Calculated properties

At the DFT-r2SCAN level, MgZnInAl2 (I4mm) shows a formation energy of 0.02 eV atom⁻¹.
According to PET-MAD-S 1.6 (machine-learned potential), In2Al3NP4 (R3m) has a formation energy of -0.47 eV atom⁻¹.
At the MS1 level, CrRu6Sn (P4/mmm) shows a formation energy of 0.18 eV atom⁻¹.
According to DFT-r2SCAN, Cu6Ir (C2/m, monoclinic) (remark: doubtful: it includes the strain energy of another functional's geometry) has a formation energy of 0.05 eV atom⁻¹.
According to DFT-r2SCAN, Sn2PbCaO6 (Fm-3m, cubic) has a formation energy of -1.97 eV atom⁻¹.
According to SCAN+rVV10, CsRbNa2SeS (Amm2) (remark: doubtful: it includes the strain energy of another functional's geometry) has a formation energy of -1.31 eV atom⁻¹.
According to vdW-DF-C09, Pt2Fe3 (P63/mmc, hexagonal) (remark: doubtful: it includes the strain energy of another functional's geometry) has a formation energy of 0.49 eV atom⁻¹.
According to DFT-r2SCAN, Pt2Co5Ir (Amm2, orthorhombic) has a formation energy of -0.10 eV atom⁻¹.
According to r2SCAN+rVV10, 1T-SnSe2 (P-3m1) has a formation energy of -0.44 eV atom⁻¹. In experiments on it, the formation enthalpy is -125 kJ/mol (298 K).
According to rMS-RPBEl, Al6CuAgNi2 (P3m1, trigonal) (remark: doubtful: it includes the strain energy of another functional's geometry) has a formation energy of -0.37 eV atom⁻¹.
At the TM level, Tl4Ga4Se7Te (P3m1) (remark: doubtful: it includes the strain energy of another functional's geometry) shows a formation energy of -0.28 eV atom⁻¹.
At the DFT-r2SCAN level, Au3CuHf4Ge8 (I-42m, tetragonal) shows a formation energy of -0.35 eV atom⁻¹.
According to PET-OMat-S (machine-learned potential), Ni4Sc8CdLi3 (I4/mmm, tetragonal) has a formation energy of -0.26 eV atom⁻¹.
According to DFT-r2SCAN, AgLaSeTe (R-3m, rhombohedral) (remark: doubtful: it includes the strain energy of another functional's geometry) has a formation energy of -1.38 eV atom⁻¹.
According to SevenNet-l3i5+D3(BJ) (machine-learned potential), Bi5Sb3O14 (P-1, triclinic) has a formation energy of -1.32 eV atom⁻¹.
At the OFR2 level, NbZrSe2Te2 (P-3m1, trigonal) (remark: doubtful: it includes the strain energy of another functional's geometry) shows a formation energy of -0.87 eV atom⁻¹.
According to DFT (LDA), Li2In2SiS6 (Cc) (remark: doubtful: it includes the strain energy of another functional's geometry) has a formation energy of -0.95 eV atom⁻¹.
According to r2SCAN+D3(BJ), VW3S8 (P-6m2, hexagonal) (remark: doubtful: it includes the strain energy of another functional's geometry) has a formation energy of -1.04 eV atom⁻¹.
At the PET-OMat-S (machine-learned potential) level, Al4Ga2N5As (P3m1, trigonal) shows a formation energy of -0.84 eV atom⁻¹.
At the SOGGA11 level, GaSr2SiP (P21/m, monoclinic) shows a formation energy of -0.75 eV atom⁻¹.
According to DFT-PBEsol, Ga2MgSiAs4 (Ama2, orthorhombic) has a formation energy of -0.24 eV atom⁻¹.
According to DFT (LDA), MgHg3CdSe5 (C222, orthorhombic) (remark: doubtful: it includes the strain energy of another functional's geometry) has a formation energy of -0.45 eV atom⁻¹.
At the AM05 level, Sn4WC5 (P3m1, trigonal) (remark: doubtful: it includes the strain energy of another functional's geometry) shows a formation energy of 0.90 eV atom⁻¹.
According to r2SCAN+rVV10, Mg5BeNiS8 (Immm) has a formation energy of -1.28 eV atom⁻¹.